Simulation summary

At the PET-OMAD-S+D3(BJ) (machine-learned potential) level, CuPt-ordered In2PAs shows a formation energy of -0.13 eV/atom.